Compound, Method, Shortest interfacial contact distance [Å], Interfacial dipole [eV]
"cubic Au(111)/cubic BeTe(111)A, coincidence cell 4", r2SCAN+rVV10, 2.32, -0.777
"cubic PtIn2(111)/cubic ZnSe(111)A, coincidence cell 2", r2SCAN+rVV10, 2.67, -0.171